First-principles data

Calculations on a free-standing (110) film of 2 cation layers cut from rutile (P42/mnm) TiO2 (bare) with one-shot HSE06 on r²SCAN+rVV10 orbitals and geometries (remark: not checked against measurements; these methods wrongly put other TiO2 phases below rutile) yield a relative energy E_rel (bulk P42/mnm rutile = 0) of 220.1 meV per cation.